First-principles data

Crystal	System	Functional	Remark	ΔE<sub>mix</sub> vs. isostructural 2D AlTe and 2D GaTe [meV/atom]
Ga<sub>3</sub>AlTe<sub>4</sub>	atomically thin sheet	DFT (LDA)	doubtful: it includes the strain energy of another functional's geometry	-9.067
GaAl<sub>3</sub>Te<sub>4</sub>	atomically thin sheet	SCAN	doubtful: it includes the strain energy of another functional's geometry	-9.173